[r2SCAN+rVV10 with HSE06 band edges] Ta(100)–single-layer MoSe2 interface (remark: the sheet didn't stay whole; this method failed a lab check: a barrier's change between two contacts, against spectra): electron injection barrier = 0.877 eV, hole injection barrier = 0.928 eV